Computed values

Q: What does RPBE//r²SCAN+rVV10 give for the reaction Hf* + SiCl4(g) → [1 Si in Hf's place]* + HfCl4(g) at a top Hf atom (originally bonded to 5 O) on amorphous HfO₂ at zero adsorbate coverage (1.19 nm² slab cell) (remark: not checked against measurements; one patch of a glass that a learned potential made)?
A: The conversion energy ΔE_conv is -0.45 eV.

Task: estimate the rev-vdW-DF2//r²SCAN+rVV10 result for the reaction Zn* + ZrCl4(g) → [1 Zr in Zn's place, with 2 Cl adsorbed]* + ZnCl2(g) at a top Zn atom (originally bonded to 3 O) on adsorbate-free wurtzite ZnO(10-10) (1.34 nm² slab cell) (remark: not checked against measurements).
Answer: conversion energy ΔE_conv -2.60 eV

Q: What does r²SCAN+rVV10 give for the reaction Si* + TiF4(g) → [1 Ti in Si's place]* + SiF4(g) at a top Si atom (originally bonded to 4 O) on a-SiO₂ carrying 1.4 free OH nm⁻² (1.45 nm² slab cell) (remark: not checked against measurements; one patch of a glass that a learned potential made; the site is in a strained three-membered ring; the surface is metastable, as it has a lower form)?
A: The conversion energy ΔE_conv is -0.41 eV.

Q: What does rev-vdW-DF2//r²SCAN+rVV10 give for the reaction In* + GeCl4(g) → [1 Ge in In's place, with 1 Cl adsorbed]* + InCl3(g) at a top In atom (originally bonded to 5 O) on clean In₂O₃(111) slab with the bixbyite structure (1.78 nm² slab cell) (remark: not checked against measurements)?
A: The conversion energy ΔE_conv is -0.82 eV.

Task: estimate the HSE06-D3(BJ)//r²SCAN+rVV10 result for the reaction Y* + TiCl4(g) → [1 Ti in Y's place, with 1 Cl adsorbed]* + YCl3(g) at a top Y atom (originally bonded to 5 O) on clean Y₂O₃(111) slab with the bixbyite structure (1.94 nm² slab cell) (remark: not checked against measurements).
Answer: conversion energy ΔE_conv -1.69 eV

Task: estimate the r²SCAN+rVV10 result for the reaction Co* + WF6(g) → [1 W in Co's place, with 4 F adsorbed]* + CoF2(g) at a top Co atom (originally bonded to 5 O) on clean CoO(100) slab (1.42 nm² slab cell) (remark: not checked against measurements; the new atom lies far from the old one's site).
Answer: conversion energy ΔE_conv -0.16 eV

Q: What does RPBE//r²SCAN+rVV10 give for the reaction Ni* + TiCl4(g) → [1 Ti in Ni's place, with 2 Cl adsorbed]* + NiCl2(g) at a top Ni atom (originally bonded to 5 O) on bare NiO(100) (1.38 nm² cell) (remark: not checked against measurements)?
A: The conversion energy ΔE_conv is -0.58 eV.

Q: What does rev-vdW-DF2//r²SCAN+rVV10 give for the reaction Ga* + NbF5(g) → [1 Nb in Ga's place, with 2 F adsorbed]* + GaF3(g) at a top Ga atom (originally bonded to 3 O) on clean β-Ga₂O₃(010) (1.37 nm² slab cell) (remark: not checked against measurements; the surface is metastable, as it has a lower form)?
A: The conversion energy ΔE_conv is -1.62 eV.

Task: estimate the rev-vdW-DF2//r²SCAN+rVV10 result for the reaction Al* + TaCl5(g) → [1 Ta in Al's place, with 2 Cl adsorbed]* + AlCl3(g) at a top Al atom (originally bonded to 3 O) on bare amorphous Al2O3 (1.11 nm² cell) (remark: not checked against measurements; one patch of a glass that a learned potential made).
Answer: conversion energy ΔE_conv -1.54 eV

Q: What does RPBE//r²SCAN+rVV10 give for the reaction Cu* + WF6(g) → [1 W in Cu's place, with 5 F adsorbed]* + CuF(g) at a top Cu atom (originally bonded to 1 O) on clean Cu₂O(111) slab (1.24 nm² slab cell) (remark: not checked against measurements; another spin state is close in energy; its electronic state is in doubt; the new atom lies far from the old one's site)?
A: The conversion energy ΔE_conv is 1.35 eV.

Task: estimate the HSE06-D3(BJ)//r²SCAN+rVV10 result for the reaction Mg* + NbF5(g) → [1 Nb in Mg's place, with 3 F adsorbed]* + MgF2(g) at a top Mg atom (originally bonded to 5 O) on clean MgO(100) slab (1.41 nm² slab cell) (remark: not checked against measurements).
Answer: conversion energy ΔE_conv 0.09 eV

Q: What does rev-vdW-DF2//r²SCAN+rVV10 give for the reaction Ti* + 2 BBr3(g) → [2 B in Ti's place, with 2 Br adsorbed]* + TiBr4(g) at a top Ti atom (originally bonded to 5 O) on bare rutile-phase TiO₂(110) slab (1.15 nm² slab cell) (remark: not checked against measurements; sensitive to the slab's thickness)?
A: The conversion energy ΔE_conv is -3.65 eV.

Task: estimate the r²SCAN+rVV10 result for the reaction Zr* + SiF4(g) → [1 Si in Zr's place]* + ZrF4(g) at a top Zr atom (originally bonded to 6 O) on pristine monoclinic ZrO₂(-111) (1.33 nm² slab cell) (remark: not checked against measurements).
Answer: conversion energy ΔE_conv 2.37 eV

Q: What does rev-vdW-DF2//r²SCAN+rVV10 give for the reaction La* + SnCl4(g) → [1 Sn in La's place, with 1 Cl adsorbed]* + LaCl3(g) at a top La atom (originally bonded to 6 O) on bare hexagonal La2O3(0001) (1.20 nm² cell) (remark: not checked against measurements)?
A: The conversion energy ΔE_conv is 0.74 eV.

Q: What does r²SCAN+rVV10 give for the reaction Ca* + Al(CH3)3(g) → [1 Al in Ca's place, with 1 CH3 adsorbed]* + Ca(CH3)2(g) at a top Ca atom (originally bonded to 5 O) on clean CaO(100) slab (1.37 nm² slab cell) (remark: not checked against measurements)?
A: The conversion energy ΔE_conv is 2.73 eV.

Task: estimate the RPBE//r²SCAN+rVV10 result for the reaction Sc* + SiCl4(g) → [1 Si in Sc's place, with 1 Cl adsorbed]* + ScCl3(g) at a top Sc atom (originally bonded to 5 O) on clean Sc₂O₃(111) slab with the bixbyite structure (1.67 nm² slab cell) (remark: not checked against measurements).
Answer: conversion energy ΔE_conv -0.86 eV